Simulation summary

* Ti4AuInC2 in P-6m2: DFT-PBEsol N(E) within ~0.2 eV of E_F 0.674 states/eV per atom, Hill-averaged shear modulus G_H 78.27 GPa, modulus of elasticity (Hill average) 201.0 GPa, elastic modulus C11 275.9 GPa, elastic modulus C12 112.8 GPa, elastic modulus C13 82.77 GPa